Computed values

Nowotny–Juza lithium zinc nitride | PBEsol | lowest optical-branch frequency at the BZ center (negative for an imaginary mode) 340.5 1/cm